Computed values

With HSE06, we obtain for Tl<sub>2</sub>Cu<sub>2</sub>ZrSe<sub>4</sub> (space group C2/m) (-0.5% biaxial strain parallel to (001)) a computed band gap of 0.91 eV.

Calculations on TiPtAg<sub>2</sub> (space group P2<sub>1</sub>/m) with PBEsol yield a volume of 15.9 Å³ per atom.

With PBEsol, we obtain for CoPtNi<sub>6</sub> (space group P-6m2) an elastic constant C13 of 152.4 GPa, an elastic constant C33 of 396.6 GPa, an elastic constant C44 of 62.59 GPa, a largest spin moment on one atom of 1.883 μB, a Poisson's ratio (Hill average) of 0.337 and a longitudinal speed of sound in a polycrystal of 5.566 km/s.

With PET-OMat-S (machine-learned potential), we obtain for Mo3Mg (space group Pm-3n) (on the lattice of Mo3Zn) a shear modulus (Hill average) of 35.47 GPa, a Young's modulus (Hill average) of 100.9 GPa, an elastic constant C11 of 252.2 GPa, an elastic constant C12 of 198.1 GPa, an elastic constant C44 of 42.49 GPa and a Poisson's ratio (Hill average) of 0.422.